Calculated properties

* InGaAs2, recoiling Ga atom, CuAu-ordered zinc blende structure, bonded to 4 As, 144-atom cell at 0 K, kicked along [-0.75 1 0.93], 65° from pointing at a bonded neighbour, on a line that passes 2.0 Å from the In atom 3.6 Å ahead, one trajectory after a recoil of 8.29 eV: HSE06 on r2SCAN geometries (remark: not checked against measurements) excess potential energy ΔE_pot over the pristine lattice at the trajectory's highest-energy snapshot 7.40 eV
* aluminum antimonide (F-43m), Sb PKA, bonded to 4 Al, 144-atom cell at 0 K, kicked along [-0.08 -1 -0.75], 33° from pointing at a bonded neighbour, on a line that passes 0.7 Å from the Sb atom 4.3 Å ahead, one trajectory after a recoil of 24.8 eV: HSE06 on r2SCAN geometries (remark: not checked against measurements) excess potential energy ΔE_pot over the pristine lattice at the trajectory's highest-energy snapshot 19.95 eV
* WSe2, recoiling Se atom, 2H polytype, bonded to 3 W, 150-atom cell at 0 K, at r2SCAN+rVV10's lattice, kicked about 3° off [000-1], 128° from pointing at a bonded neighbour, on a line that passes 0.2 Å from the W atom 4.9 Å ahead, one trajectory after a recoil of 46.9 eV: HSE06 on r2SCAN geometries (remark: not checked against measurements) excess potential energy ΔE_pot over the pristine lattice at the trajectory's highest-energy snapshot 35.45 eV
* HfO2, recoiling O atom, monoclinic baddeleyite structure, axes a < b < c, β = 99°, bonded to 4 Hf, 192-atom cell at 0 K, kicked along [1 0.58 -0.25], 31° from pointing at a bonded neighbour, on a line that passes 1.0 Å from the O atom 2.8 Å ahead, one trajectory after a recoil of 35.7 eV: r²SCAN (remark: not checked against measurements) excess potential energy ΔE_pot over the pristine lattice at the trajectory's highest-energy snapshot 25.94 eV